{"formula": "CoNi3Ge2Si2", "sg": "Pm", "case": "biaxially strained by -0.8% in the (010) plane", "xc": "PBE", "atomic volume [Å3/atom]": 12.8}
{"formula": "YSc2GaN4", "sg": "C2/m", "case": "-1.2% [001] uniaxial strain", "xc": "PBEsol", "atomic volume [Å3/atom]": 11.7}